DFT results

When monoclinic (P21/c) Hf0.5Zr0.5O2 with Mn on 6.25% of the cation sites and compensating vacancies on 3.12% of the O sites (stress-free, one quasi-random Hf15Zr15Mn2O62 cell) is calculated with r2SCAN+rVV10, the ECN of O is 3.4 and the average bond length of O is 2.130 angstrom.
When Ru(PhEt)(chd) adsorbed on Ru(0001) precovered with 3.8 NH per nm² (1.59 nm² cell, PhEt: ethylbenzene, chd: 1,3-cyclohexadiene) is calculated with optB88-vdW//rev-vdW-DF2 (remark: the same calculation in rev-vdW-DF2 missed its lab check on clean surfaces), the chemisorption or physisorption energy (negative if bound) is -1.25 eV and the adsorption energy difference from the bare surface (positive if weaker) is 0.60 eV.
We ran HSE06 on r2SCAN+rVV10 geometries on planar-constrained hexagonal h-AlN with 27.1% of the cations replaced by Sc (on a wurtzite-phase (0001) template at 0% epitaxial strain, single quasirandom Al35Sc13N48 supercell) (remark: this method missed its lab check) and found that its calculated bandgap (counting any defect levels) is 2.77 eV.
We ran rev-vdW-DF2//r2SCAN+rVV10 on aniline adsorbed on hydroxylated wurtzite ZnO(0001), with 5.6 bridging OH per nm² (molecular adsorption, coverage 0.92 nm⁻²) (remark: not checked against measurements; the slab has an unscreened polarization field; a bond of the surface opens) and found that its E_slab+ads − E_slab − E_ads,free is -1.34 eV.
We ran ωB97M-V//ωB97X-D3(BJ) on the gas-phase dissociation Htriaz⁺ (rearranged) → triaz + H⁺ (parent molecule: 1,3-diisopropyltriazene, triaz: the neutral radical of the 1,3-diisopropyltriazenido ligand) (remark: not checked against measurements; the ion is at best metastable) and found that its energy of dissociation at 0 K is 9.96 eV.
We ran rev-vdW-DF2//r2SCAN+rVV10 on adsorbed XeF2 on unpassivated Si(100) with a p(2×2) buckled-dimer reconstruction (coverage 0.85 per nm², reacted: split into Xe (unbound) and 2 × F (on Si), 2 Xe-F bonds opened) (remark: the same calculation in r2SCAN+rVV10 missed its lab check) and found that its energy change on reactive adsorption of the gas-phase molecule (negative if exothermic) is -7.85 eV.
When gaseous IrCl3⁺ (doublet, cation of: iridium trichloride) is calculated with ωB97X-D3(BJ) (remark: a ground state's spin is unsure), the Hirshfeld atomic charge of Ir is 0.46 e, the lowest Hirshfeld partial charge on any Cl atom is 0.15 e, the highest net charge on an individual chlorine atom from Hirshfeld population analysis is 0.20 e, the integrated spin density on the Ir atom (Hirshfeld partitioning) is 0.70, the lowest Hirshfeld spin population on a single Cl atom is -0.02 and the highest Hirshfeld-partitioned spin population at a single Cl center is 0.16.
When a carbon interstitial in Al3Li in Pm-3m, No. 221 is calculated with LAK + defect scattering theory (remark: not checked against measurements), the dilute-limit defect resistivity per at.% is 11.0 μΩ cm per at.%.
We ran HSE06 + Boltzmann transport with a constant mean free path on LuAg2 in I4/mmm (r2SCAN structure) (remark: not checked against measurements) and found that its transverse orbital magnetoresistance Δρ/ρ at Bλ = 100 T nm (averaged over three axes) is 0.78 %, its transverse orbital magnetoresistance Δρ/ρ at Bλ = 1000 T nm (averaged over three axes) is 20 %, its longitudinal orbital MR ratio [ρ(B) − ρ(0)]/ρ(0) at Bℓ = 100 T nm, three-axis mean is 0.27 % and its longitudinal orbital MR ratio [ρ(B) − ρ(0)]/ρ(0) at Bℓ = 1000 T nm, three-axis mean is 11 %.
We ran r2SCAN+rVV10//rev-vdW-DF2 on the decomposition TiBr3* → TiBr2* + Br* over Al-terminated γ-TiAl(110) (remark: this method puts whole depositions too far uphill; the energy of spin polarization is rev-vdW-DF2's; the slab's lower magnetic state isn't used) and found that its ΔrE for separately adsorbed species is 0.30 eV.
We ran r2SCAN+rVV10//rev-vdW-DF2 on the dissociation AlH2(Me-amd)* → AlH2* + Me-amd* on the Al/Ir-terminated IrAl(110) surface (Me-amd: N,N'-dimethylacetamidinate) (remark: the same calculation in rev-vdW-DF2 missed its lab check; the barrier may be far too high, as the path may not begin at the reactant's lowest pose; DFT didn't follow the whole path) and found that its saddle-point energy with respect to the gaseous reactant is -2.52 eV.
When zirconium-alloyed rutile TiO2 containing 1 Zr in place of Ti per 8 formula units ((001) film at +2% biaxial strain, space group P1, the ideal rutile cell's axes a ≤ b, single domain at 0 K and fixed strain) is calculated with DFT (PBEsol) (remark: the same calculation in r2SCAN+rVV10 missed its lab check; functionals disagree on how polar it is; the cell is polar, so this may be a frozen ferroelectric's response; undoped rutile TiO2 comes out much too soft), the cross-plane relative permittivity εr from the D–E chord between ±1 MV/cm is 200, the field-induced polarization perpendicular to the film at 1 MV/cm, for the stiffer field polarity is 17.24 μC cm⁻² and the stored energy density at an out-of-plane field of 1 MV/cm in the stiffer direction is 8.37 J/cm³.
When gaseous SiHCl3⁺ (doublet, cation of: trichlorosilane (TCS)) is calculated with ωB97X-D3(BJ), the lowest Hirshfeld spin population on a single Cl atom is 0.00 and the highest Hirshfeld-partitioned spin population at a single Cl center is 0.50.
We ran scalar-relativistic CCSD(T) on an isolated Mg⁰–Rb⁰ atom pair (zero of energy at infinitely separated atoms, lowest electronic state obtained) (remark: not checked against measurements) and found that its pair potential V(r) at r = 2.2 Å is 3.323 eV, its pair potential V(r) at r = 2.4 Å is 2.224 eV, its pair potential V(r) at r = 2.6 Å is 1.447 eV, its pair potential V(r) at r = 2.8 Å is 0.905 eV, its pair potential V(r) at r = 3 Å is 0.534 eV and its pair potential V(r) at r = 3.25 Å is 0.246 eV.
We ran PBE0-D3(BJ) on r2SCAN+rVV10 geometries on one He atom in porous OSG low-k dielectric (SiCOH) with Si:CH3 = 3:2 (represented by Si27C18O45H54) (min.-energy site, 1 cell, d(center–nearest atom) = 3.29 Å in pristine glass, min. contact d(He···O) = 3.29 Å) (remark: not checked against measurements; the glass is a bond-switching model) and found that its incorporation energy E_inc (free-gas reference, negative means bound) is -0.03 eV.
When an isolated Be⁰–F⁰ atom pair (zero of energy at infinitely separated atoms, lowest electronic state obtained) is calculated with scalar-relativistic r2SCAN (remark: not checked against measurements), the pair potential V(r) at r = 0.05 Å is 7543.7 eV, the pair potential V(r) at r = 0.07 Å is 4846.5 eV, the pair potential V(r) at r = 0.1 Å is 2927.1 eV, the pair potential V(r) at r = 0.125 Å is 2075.7 eV, the pair potential V(r) at r = 0.15 Å is 1531.6 eV and the pair potential V(r) at r = 0.2 Å is 899.4 eV.
We ran r2SCAN+rVV10 on rescaled r2SCAN geometries on interstitial N in Ti in P63/mmc (most stable site, N next to 6 Ti, N taken from N2 gas) (remark: the same calculation in r2SCAN missed its lab check on heats of solution) and found that its heat of solution without zero-point correction is -4.37 eV and its ΔE_sol (with r2SCAN ZPE correction) is -4.35 eV.
We ran optB88-vdW//rev-vdW-DF2 on the reaction HF* → F* + H* on Mo/Si-terminated tetragonal MoSi2(110) (remark: the same calculation in rev-vdW-DF2 missed its lab check) and found that its forward barrier Ea,fwd, referenced to the adsorbed reactant is 0.37 eV and its saddle-point energy with respect to the gaseous reactant is 0.00 eV.
We ran r2SCAN+rVV10 on a 4-atom Au cluster on α-cristobalite SiO2(101) with 4.9 F per nm² (lowest heaped or upright form) and found that its shortest Au-Au internuclear distance in the cluster is 2.49 angstrom, its shortest bond length to surface F is 2.40 angstrom, its Bader charge transfer from the cluster to the support (positive when the cluster loses electrons) is 0.03 e, its net Hirshfeld spin moment of the cluster is 0.0 μ_B and its E_adh (vs. isolated cluster at its as-adsorbed geometry, positive if bound) is 0.97 eV.
We ran detailed balance with unit sticking on rev-vdW-DF2 on SiF3CH3 adsorbate on NiSi2(111), Si-terminated (remark: this method missed its lab check on binding energies) and found that its desorption rate constant at 200 °C, log10(k/s⁻¹) is 13.1, its desorption rate constant at 300 °C, log10(k/s⁻¹) is 13.4 and its desorption rate constant at 400 °C, log10(k/s⁻¹) is 13.6.
We ran ωB97X-D3(BJ) on gaseous IrCp(CO)(NH3)⁺ (doublet, cation of: ammine(carbonyl)(cyclopentadienyl)iridium) and found that its length of the shortest bond between central Ir and ligand C is 1.900 angstrom, its longest centre–ligand distance r_max(Ir–C) is 2.245 angstrom, its Ir–N interatomic distance is 2.137 angstrom, its ∠C–Ir–Cp is 131 degrees, its angle between the Ir–C and Ir–N bonds is 95 degrees and its Cp(centroid)–Ir–N is 134 degrees.
When the copper (111) surface with adsorbed CN (slab area 0.9 × 10⁻¹⁴ cm² per cell) is calculated with r2SCAN+rVV10//rev-vdW-DF2 (remark: a forced packing, past saturation), the mean formation energy per adsorbate at 14.4 per nm², referenced to CH4(g), NH3(g) and H2(g) is 4.30 eV.
We ran r2SCAN+rVV10 on a freestanding (100)-oriented tetragonal HfO2 (P42/nmc) thin film with a thickness of 12 cation layers (indices based on a 3.6 × 3.6 × 5.2 Å unit cell, bare surfaces) (remark: not checked against measurements; it may have no barrier to the lower form; only metastable) and found that its magnitude of the in-plane relative cation–anion displacement in the middle of the slab is 0.019 angstrom and its absolute out-of-plane polar displacement of the cations with respect to the anions at mid-film is 0.011 angstrom.
We ran CCSD(T)//ωB97X-D3(BJ) on the gas-phase dissociative ionization e⁻ + SeH(SMe) → SeH⁺ + SMe + 2 e⁻ (remark: not checked against measurements) and found that its thermochemical threshold at 0 K is 12.05 eV.
When the gas-phase dissociative ionization e⁻ + CF2BrCF2Br → CF2BrCF2⁺ + Br + 2 e⁻ (parent molecule: 1,2-dibromotetrafluoroethane) is calculated with B2GP-PLYP-D3(BJ)//ωB97X-D3(BJ) (remark: this method's mean absolute error is over its lab check's limit), the thermochemical threshold at 0 K is 11.55 eV.
When single-layer GeS with the SnS-type structure (geometry optimization started from a polar phase) is calculated with DFT-LDA (remark: not checked against measurements), the valence band edge Ev relative to the vacuum above the top surface is -4.680 eV and the vacuum-aligned CBM (top-side vacuum reference) is -3.514 eV.
When ion-pair production in the gas phase (e + CF3CH2 → CF3⁺ + CH2⁻ + e) (parent molecule: 2,2,2-trifluoroethyl radical) is calculated with PBE0-D3(BJ)//ωB97X-D3(BJ) (remark: not checked against measurements), the thermochemical threshold at 0 K is 13.03 eV.
We ran DFT-LDA on Mn-doped polar orthorhombic ZrO2 (Pca2₁) with Mn on 3.12% of cation sites and charge-compensating vacancies on 1.56% of O sites (zero external stress, one Zr31MnO63 SQS supercell, one domain, index 1 for the long axis and 3 for the polar axis, pointing along P relative to fluorite) (remark: not checked against measurements) and found that its stiffness coefficient C44 is 79 GPa, its stiffness coefficient C55 is 84 GPa and its stiffness coefficient C66 is 118 GPa.
We ran optB88-vdW//r2SCAN+rVV10 on the reaction MoCl5 → MoCl4* + Cl* at a full inhibitor layer of bis(dimethylamino)dimethylsilane (bound by SiMe2(NMe2)2 + H* → SiC4H12N* + C2H7N; 2.0 per nm²) on a-TiO2 with a surface OH coverage of 4.1 per nm² (1.46 nm² of surface per supercell) (remark: not checked against measurements; one patch of a glass that a learned potential made) and found that its ETS − E(separated reactants) is -0.73 eV and its transition-state energy difference between the inhibited and uninhibited surfaces (inhibited − uninhibited, each at its best site) is 0.57 eV.
When gaseous SnH2(NMe3) (name: dihydrido(trimethylamine)tin) is calculated with PBE0-D3(BJ)//ωB97X-D3(BJ) (remark: not checked against measurements), the ionization energy without geometry relaxation is 7.37 eV, the adiabatic ionisation potential (AIP) is 6.92 eV, the AEA (anion consists of loosely bound fragments) is 0.38 eV and the vertical detachment energy of the anion (weakly bound fragments) is 1.37 eV.
When the 13 O atoms (those within 4 Å of the defect) at an O vacancy (charge 0; the missing O was bonded to 2 In and 2 Zn; nearest metals Zn at 1.5 Å, In at 1.9 Å, In at 2.4 Å, Zn at 2.6 Å and Zn at 3.0 Å) in amorphous In-Zn oxide (In:Zn = 1:3) is calculated with r2SCAN meta-GGA (remark: not checked against measurements; a learned potential made the glass; it may ionize in a larger cell; includes a lasting rearrangement of the glass), the mean initial-state chemical shift in O 1s binding energy with respect to the same sites in the defect-free host is 0.00 eV.
When the gas-phase reaction ZnMe(OMe) → ZnHMe + HCHO is calculated with ωB97M-V//PBE0-D3(BJ) (remark: not checked against measurements), the reaction enthalpy ΔHr at T = 298 K is 119.9 kJ/mol, the ΔG (298 K, 1 bar) is 83 kJ/mol, the ΔG (500 K, 1 bar) is 55 kJ/mol and the ΔG (700 K, 1 bar) is 27 kJ/mol.